First-principles data

1. a free-standing (110) film of 8 cation layers cut from tetragonal (P42/nmc) ZrO2, indexed on a 3.6 × 3.6 × 5.2 Å cell, with 2 H2O taken up on each face per 26 Å² cell: HSE06 on r²SCAN+rVV10 geometries (remark: the same calculation in r2SCAN+rVV10 missed its lab check; the bare film is only metastable) average adsorption energy E_ads per H₂O molecule, referenced to the clean slab (negative if favourable) -1.494 eV
2. CH₂N(ads) → HCN(ads) + H(ads) on Al-terminated D023-ZrAl₃(110): optB88-vdW//rev-vdW-DF2 (remark: the same calculation in rev-vdW-DF2 missed its lab check) transition-state energy relative to the adsorbed reactant 1.23 eV
3. Fe_Ti substitutional defect at the 180° DW on (110) in tetragonal PbTiO₃, coherently strained on SrTiO₃, defect in the -1 charge state at (0.5, 0.5, 0.5) of the non-polar reference cell, areal defect density on the wall 1/91 Å⁻²: PBEsol on r²SCAN+rVV10 geometries (remark: not checked against measurements; uncorrected for its images' field, which can attract the wall) energy barrier for the domain wall to step through the defect in the easier direction 0.155 eV, domain-wall step barrier through the defect, harder direction 0.155 eV, overall activation energy for the domain wall to cross the defect, easier direction 0.347 eV, maximum cumulative energy rise as the domain wall passes the defect, harder direction 0.347 eV
4. TaN (tantalum mononitride) in P6̄2m, S hopping between interstitial positions, stable configuration: substitutional S on the N sublattice plus the ejected N atom: RPBE on rescaled r²SCAN geometries (remark: not checked against measurements; the small cell strains the interstitial, raising its energy; the small cell strains the saddle, raising its energy; a lower path may have been missed) migration energy Em along [001] excluding zero-point energy 4.23 eV, ZPE-corrected migration barrier in the [001] direction (ZPE from r2SCAN) 4.20 eV
5. alpha-quartz silicon dioxide in P3₂21, (Sn_Si–Mg_Si) defect complex, charge -1, spin 1/2, about C1 symmetry, nucleus: Si with 4 O at 1.60 to 1.62 Å, 4.62 Å from the atom with the most spin: PBEsol on HSE06 geometries (remark: HSE06, which gave the structure, may spread the hole too far) Voronoi spin population of the atom 0.000 electrons
6. amorphous In-Zn-O with In:Zn = 2:1, Zn atom (bonded to 4 O; 3.75 Å from the defect) at an O vacancy (charge 0; the missing O was bonded to 3 In; nearest metals In at 1.3 Å, In at 1.7 Å, In at 3.4 Å, Zn at 3.5 Å and In at 3.5 Å): r²SCAN (remark: not checked against measurements; a learned potential made the glass; the structure isn't a minimum in HSE06; it may ionize in a larger cell; includes a lasting rearrangement of the glass; with the core hole its sign may differ) Zn 1s binding energy shift in the initial-state approximation, relative to the Zn mean in the pristine film -0.06 eV, initial-state Zn 1s core-level binding energy shift relative to the same atom in the defect-free structure -0.04 eV
7. NbAl₃ (niobium trialuminide) in I4/mmm, N hopping between interstitial positions: r²SCAN (remark: not checked against measurements) activation energy for migration in the (001) plane neglecting zero-point energy 1.22 eV, (001) in-plane migration barrier with zero-point correction 1.21 eV
8. AlN (aluminum nitride), Fe_Al, charge -1, spin 2, about Cs symmetry, nucleus: Al with 4 N at 1.84 to 1.91 Å, 3.13 Å from the atom with the most spin, mean of 2 alike: r²SCAN on HSE06 geometries (remark: the isotropic part lacks core polarization) isotropic ²⁷Al HFCC 1.71 MHz, ²⁷Al anisotropic hyperfine constant b (A∥ = a + 2b) 0.58 MHz
9. added boron atom in amorphous Ta₃₆Si₁₄N₅₀, in one cell, at the most stable site, with nearby atoms Si 2.05, Si 2.15, Ta 2.29, Ta 2.44, Ta 2.59, Ta 2.63, Ta 2.69, Ta 2.92 Å away: r²SCAN (remark: a learned potential made the glass) partial charge on boron from Bader analysis -1.58 e, approximate partial volume of B -2.3 Å^3, Δr_max over all host atoms (found for Si) 0.81 Å
10. Ge DB backed by three Ge atoms near the Ge(111)/GeO₂ interface, 1.0 Å into the Ge from interface 1, total charge 0, reaction: Ge• + H2 → Ge-H + H: r²SCAN + transition-state theory with a kT/h prefactor (remark: one path at one site in one model; the released atom ends up bonded, not free; may include a change elsewhere in the stack; the reactants have a lower arrangement; not checked against measurements) log10 of the ZPE-corrected forward rate constant in s⁻¹ at 125 °C 2.1, log10 of the ZPE-corrected forward rate constant in s⁻¹ at 400 °C 6.8
11. amorphous indium gallium zinc oxide with an atomic ratio of In:Ga:Zn = 1:1:4, Ga atom (bonded to 4 O; 3.27 Å from the defect) at interstitial H (charge +1; as a hydroxyl; nearest metals Zn at 2.3 Å, Ga at 2.4 Å, Zn at 2.5 Å, Ga at 2.6 Å and Zn at 3.1 Å): r²SCAN (remark: such values missed their lab check; a learned potential made the glass; includes a lasting rearrangement of the glass) nuclear quadrupole coupling constant C_Q of ⁷¹Ga -29.0 MHz, EFG asymmetry parameter η 0.48
12. hydroxylated anatase TiO2(001), with 4.7 terminal OH per nm², reaction O-Ti(NMe2)3* → O-Ti(NMe2)(NMeCH2)* + HNMe2 (hydrogen transfer between ligands; following O-H* + Ti(NMe2)4 → O-Ti(NMe2)3* + HNMe2; the grafted Ti is bonded to one O of the surface), 1.28 nm² cell: rev-vdW-DF2//r²SCAN+rVV10 (remark: not checked against measurements; the starting surface has a lower form) E_rxn to fully separated products 2.40 eV, energy change of reaction to the separated products at the most favorable site identified 1.62 eV, ΔE_rxn (adsorbed products, before desorption) 0.99 eV, product desorption energy 1.41 eV